Crystal  Symmetry  Theory  Elastic Debye temperature θD [K]
Ag2B2Te3Se  C2, monoclinic  PET-OMat-S (machine-learned potential)  225.5
Sc3CoAl3Si2  P-62m, hexagonal  GGA-PBEsol  631.4